Calculated properties

According to PBEsol on r2SCAN geometries, Mo solute in TiSi₂ in #63 (chemical-potential range limited by precipitation of the pure elements or by vacancies forming spontaneously, without other compounds as competing phases) (remark: not checked against measurements) has an equilibrium Ea for interstitial diffusion from the ground-state site, Ti-rich of 5.46 eV and an equilibrium Ea for interstitial diffusion from the ground-state site, Si-rich of 6.73 eV.